CrHfWN3 (space group P3m1) / PET-OMat-S (machine-learned potential) / formation energy per atom: -0.72 eV atom⁻¹
MgPb2SnS4 (space group C2/m) / r²SCAN / formation energy per atom: -0.83 eV atom⁻¹